First-principles data

With ωB97M-V//ωB97X-D3(BJ), we obtain for the gas-phase dissociation HfHF2⁻ → HfF2⁻ + H (remark: not checked against measurements) a dissociation energy at 0 K of 2.96 eV.
Calculations on diffusive transport of aluminum along the Cu(111)/TiN(111) coincidence interface (TiN terminated by N) (matched at 4:3 surface cells, rotated by 30°, TiN strained by -2.4% and -2.4%) with RPBE (remark: the same calculation in r2SCAN missed its lab check; an idealized interface) yield an activation energy including any defect formation (along [-101]) of 0.76 eV, an activation energy including any defect formation (along [1-21]) of 0.76 eV, an activation energy in the easiest direction minus the bulk's of -0.87 eV and an activation energy in the easiest direction minus the bulk's, plus the segregation energy of -1.37 eV.
Calculations on the reaction Ru(dmbd)(CO)3 → C9H9O3Ru* + H* (by C-H scission, on the surface's metal atoms; Ru(dmbd)(CO)3 = tricarbonyl(2,3-dimethylbutadiene)ruthenium) on Mo(110), with half a layer of O in threefold hollows (2×1) (1.12 nm² cell) with r²SCAN+rVV10 (remark: not checked against measurements) yield a reaction energy (from the separated reactants to the adsorbed products) of -0.96 eV.
With HSE06 on r²SCAN+rVV10 geometries, we obtain for monoclinic ZrO2 (P21/c) (clamped to the polar phase's (111) plane at 0% biaxial strain, in its own lowest orientation) (remark: not checked against measurements; the monoclinic phase is strongly distorted) a calculated band gap of 5.91 eV.
With binary-encounter-Bethe (BEB) theory on Hartree-Fock orbitals with an ωB97M-V threshold, we obtain for gaseous RhCp(CO) (name: carbonyl(cyclopentadienyl)rhodium) (remark: not checked against measurements; Hartree-Fock's electronic state may differ from DFT's; a ground state's spin is unsure) an electron-impact ionization rate coefficient (Maxwellian electrons, kT = 2 eV) of 1.1e-15 m³/s, an electron-impact ionization rate coefficient (Maxwellian electrons, kT = 3 eV) of 5.9e-15 m³/s, an electron-impact ionization rate coefficient (Maxwellian electrons, kT = 5 eV) of 3e-14 m³/s and an electron-impact ionization rate coefficient (Maxwellian electrons, kT = 10 eV) of 1.3e-13 m³/s.
Calculations on a surface Al atom (bonded to 3 O, and to N of the adsorbate; 0.4 Å above the adsorbate-free surface's top heavy atom) beside intact adsorbed SiH3(NiPr2) on clean α-Al2O3(0001) (coverage 0.73 per nm²) with PBEsol ΔSCF on r²SCAN+rVV10 geometries (remark: its lab check passed, but had no case like this; its calibration, in a metal, may not carry over; at best metastable, as a reacted form is lower) yield a core-level Al 2p3/2 binding energy (from the vacuum level of the adsorbate-free surface, calibrated to one measured line) of 78.14 eV.
With ωB97M-V//ωB97X-D3(BJ), we obtain for gaseous IrCl (name: iridium monochloride) a ground-state spin multiplicity of 3.
With HSE06, we obtain for N_O in low-density a-InGaZnO4 (4.75 g/cm³) (at an O site originally bonded to Ga at 1.82 Å, In at 2.15 Å, In at 2.16 Å) (remark: a learned potential made the glass; not checked against measurements, and a related check on crystals missed; a single hole may be bound too weakly; one site in one model) an effective correlation energy U of 1.05 eV.
Calculations on the gas-phase reaction Co(C2H4)(CO)2(NO) → Co(CO)2(NO) + C2H4 with PBE0-D3(BJ) yield a Co-C distance to the leaving ligand in the reactant of 2.135 Å, a total Wiberg-Mayer bond order to the leaving ligand of 0.57, a Bader charge on the leaving ligand in the reactant of -0.03 e and an electronic dissociation energy to unrelaxed fragments of 144 kJ/mol.
Calculations on a Zn atom (bonded to 4 O; 2.11 Å from the defect) at an O vacancy holding one H (charge -1; as H on metal; the missing O was bonded to 2 Ga and 2 Zn; nearest metals Ga at 1.3 Å, Zn at 1.8 Å, Zn at 2.1 Å, Zn at 3.2 Å and Zn at 3.4 Å) in amorphous Ga-Zn mixed oxide with a molar Ga-to-Zn ratio of 1:1 with HSE06 on r²SCAN geometries (remark: such values missed their lab check; a learned potential made the glass; metals trap two of the electrons, and in HSE06 such forms are almost never as stable as charge +1) yield a quadrupole coupling C_Q of ⁶⁷Zn of -17.0 MHz.
With rev-vdW-DF2//r²SCAN+rVV10, we obtain for trifluoroacetylacetone (enol) adsorbed on β-Si3N4(0001) with 6.0 NH2 and 6.0 NH per nm² (coverage 0.67 per nm², reacted: split into C5H4O2F3 (unbound) and H (on N), 1 O-H bond opened) (remark: not checked against measurements; other products may be lower) a reactive adsorption energy from the gas (negative if exothermic) of -0.86 eV.
Calculations on a-InGaZnO (In:Ga:Zn = 3:1:2) with one O atom replaced by N (at an O site originally bonded to Zn at 1.93 Å, Zn at 1.94 Å, In at 2.05 Å) with DD-PBE0 (remark: a learned potential made the glass; not checked against measurements, and a related check on crystals missed; one site in one model) yield a transition level below conduction band (+1/-1) of 0.91 eV and a transition level above valence band (+1/-1) of 2.07 eV.